{"compound": "4M-yttrium selenide fluoride", "method": "r2SCAN with HSE06 band edges", "p-type pinning level above the valence band edge [eV]": 1.52, "n-type doping limit (E_CBM − EF) [eV]": -0.25}